Simulation summary

When ZnSeO3 (Pnma) is calculated with HSE, the formation energy is -1.05 eV/atom. Experimentally, ZnSeO3 (phase not stated) has a formation enthalpy of -155.9 kcal/mol, or -1.352 eV/atom (298 K).
When hexagonal Gd(OH)3 is calculated with r²SCAN, the formation energy is -2.06 eV/atom.
We ran r²SCAN+U on Ba4Mo2O7 (C2/m, No. 12) and found that its largest atomic moment is 1.30 μB, its magnetisation is 0.00 T, its size of the spin polarisation at Fermi level is 100 % and its lead of parallel spins over the best other order is -35 meV per magnetic atom.
When Cs2GaAlH4 (Pmma) is calculated with G0W0@r²SCAN, before the exciton, the calculated band gap by G0W0, before the exciton is 1.82 eV.